La3RhAg2In3 (10-10) (P-62m, hexagonal), 19.5 Å thick by r²SCAN => calculated energy band gap 0.00 eV
Ag4BiSb (F-43m, cubic) by LDA => DOS near EF (about ±0.4 eV) 0.363 states/eV per atom
Mn2Fe9Co (P-6m2, hexagonal) by PBEsol+DMFT (remark: not the ground state) => largest long-lived d-shell local moment in the paramagnetic state 2.771 μB, instantaneous d-shell moment (maximum over sites) 3.199 μB
MgLaNO (Pca21), neutral Mg-on-La antisite, 32-atom cell by PBEsol (remark: doubtful) => cell spin magnetic moment 0.078 μB, largest single-site spin moment (m_max) 0.115 μB
TaNb4Se2S2 (C2/m) by LDA => DOS near EF (about ±0.4 eV) 0.532 states/eV per atom
FePt2Au (11-20) (R-3m, rhombohedral), 4.1 Å thick by r²SCAN => calculated energy band gap 0.00 eV
WRuB4 (11-20) (P-6m2, hexagonal), 8.7 Å thick by r²SCAN => WF 4.77 eV
PtGeS2Se (C2/m, monoclinic), phosphorus at the sulfur position (PS) (2-fold site), dopant: P, 8.33% by HSE06 => calculated widest band gap in the vicinity of the Fermi level 1.159 eV, calculated E_LUMO − E_HOMO 1.159 eV, cell spin magnetic moment 1 μB, largest single-site spin moment (m_max) 0.469 μB